Computed values

* Pd4Au5, (100) film, about 8 Å thick ({110} on the underlying cubic axes), with Cu for the outermost Au: GGA-PBEsol mean distance to the nearest neighbour 2.658 Å, height between the outermost atoms 6.839 Å, distance from a replaced site to the nearest atom of the rest of the film 2.575 Å
* S1 Se3 V3 (Cm, monoclinic): GGA-PBEsol (remark: doubtful: it relaxed to a cell whose proportions differ from the given one's by over 8%) energy of formation -0.9 eV/atom
* stannous bromide (SnBr2) (P-3m1, trigonal), two-dimensional (2D) nanosheet, 1 monolayer: MS2 ionization energy 6.6 eV
* H1 I1 O1 Sr1(11-20) (P63mc, hexagonal), d_slab = 6.3 Å: HSE06 hybrid DFT surface energy 0.3 J/m2
* Ba-Au-In compound Ba8AuIn2 (C2/m, monoclinic), (001)-oriented surface, d_slab = 7.6 Å: vdW-DF2 work function 1.1 eV
* Ti2Cr2C3 (R-3m): r2SCAN meta-GGA density of states within about 0.2 eV of the Fermi level 0.747 states/eV per atom
* gold tin antimonide (AuSn2Sb) (R3m, rhombohedral), neutral Sn self-interstitial (Sn_i), 28-atom supercell, elemental reference states: HSE06 hybrid DFT (remark: doubtful: it includes the strain energy of another functional's geometry) defect formation energy 0.7 eV
* Ta-Os compound Ta3Os (P4/mmm, tetragonal): DFT-LDA calculated band gap 0.0 eV
* rhodium nickel silicide (Rh4NiSi2) (R-3m, rhombohedral), neutral Si on the Ni site (SiNi), 28-atom host supercell: HSE06 hybrid DFT density of states within about 0.4 eV of the Fermi level 0.416 states/eV per atom
* hafnium zirconium phosphide (HfZr3P4) (Pm-3m, cubic), As-on-P substitution (AsP) (next to 2 Hf and 4 Zr), substituted fraction x = 1/16: r2SCAN+SOC density of states within about 0.4 eV of the Fermi level 0.435 states/eV per atom
* Ba-Ag-Sn compound BaAg2Sn2 (I4/mmm, tetragonal), (100)-oriented surface, d_slab = 4.8 Å: r2SCAN meta-GGA mean distance to the nearest neighbour 2.909 Å, distance between the film's outermost nuclei 2.868 Å, shortest distance between two atoms 2.795 Å
* As1 P3 S2 Te4 (Cm, monoclinic): PET-OMAD-S+D3(BJ) (machine-learned potential) (remark: doubtful: it relaxed to a cell whose proportions differ from the given one's by over 8%) bulk modulus 47 GPa
* CdI2-type vanadium dibromide, two-dimensional (2D) nanosheet, 2L: HISS (remark: not the ground state) electron affinity 2.1 eV
* La3Rh9B2Ge (P-3m1): HSE06 hybrid DFT density of states within about 0.4 eV of the Fermi level 0.435 states/eV per atom
* scandium tantalum niobium oxide (Sc2TaNbO8) (Cm, monoclinic): SevenNet-l3i5+D3(BJ) (machine-learned potential) shear modulus (Hill average) 48.08 GPa, Young's modulus (Hill average) 131.2 GPa, highest zone-centre vibration of the computed cell 856.6 cm⁻¹, Poisson's ratio (Hill average) 0.364, longitudinal speed of sound in a polycrystal 6.785 km/s, transverse speed of sound in a polycrystal 3.135 km/s
* Ge1 La3 S2(001) (Immm, orthorhombic), d_slab = 6.3 Å: rMS-RPBEl calculated band gap 0.0 eV